DFT results

Formula, Case, Functional, Remark, Result
a-HfO2 (F coverage: 6.7 nm⁻²), "reaction F* + aniline → NHPh* + HF, A = 1.19 nm² per cell", r2SCAN+rVV10, one patch of a glass that a learned potential made; the slab has a lower form, q_Bader of the reacting Hf atom at the transition state 2.80 e; q_Bader of the reacting F atom at the transition state -0.73 e; q_Bader of the reacting N atom at the transition state -1.33 e; q_Bader of the reacting H atom at the transition state 0.75 e
"OH-terminated α-cristobalite SiO2(101), 4.9 single SiOH/nm²", "reaction Ge-O-H* + Hf(NMe2)4 → Ge-O-Hf(NMe2)3* + HNMe2 (next cycle's ligand exchange; following O-H* + GeCl4 → O-GeCl3* + HCl and then O-GeCl3* + H2O → O-GeCl2(OH)* + HCl and then O-GeCl2(OH)* + H2O → O-GeCl(OH)2* + HCl and then O-GeCl(OH)2* + H2O → O-Ge(OH)3* + HCl; the grafted Ge is bonded to one O of the surface), A = 1.63 nm² per surface cell", r2SCAN+rVV10, -, Bader charge of reacting Hf (TS) 2.48 e; Bader charge of reacting N (TS) -1.23 e
clean (0001) surface of ruthenium, "reaction HfCl4 → HfCl3* + Cl* at a full inhibitor layer of hexafluoroacetylacetone (enol) (bound by Hhfac → C5HO2F6* + ½ H2; 2.5 per nm²), A = 1.57 nm² per cell", r2SCAN+rVV10, "the inhibitors move aside, over an unknown barrier", q_Bader of the reacting Hf atom at the transition state 2.47 e; q_Bader of the reacting Cl atom at the transition state -0.54 e
HfF4(100) with one added HfF4 unit, "ligand transfer F* + Si(CH3)4 → CH3* + SiF(CH3)3, which hands CH3 to the added Hf atom (originally bonded to 6 F), 1.52 nm² cell", r2SCAN+rVV10, -, "q_Bader(Hf, reacting atom) at the TS 2.82 e; q_Bader(F, reacting atom) at the TS -0.80 e; q_Bader(Si, reacting atom) at the TS 2.90 e; q_Bader(C, reacting atom) at the TS -0.63 e"